{"formula": "MgNiRuAl", "sg": "F-43m", "xc": "DFT (r2SCAN)", "rigidity modulus [GPa]": 94.7, "elastic modulus [GPa]": 237, "Poisson ratio": 0.25, "mass density [g/cm^3]": 6.65, "modulus of hydrostatic compression [GPa]": 158, "elastic anisotropy (universal index)": 0.13}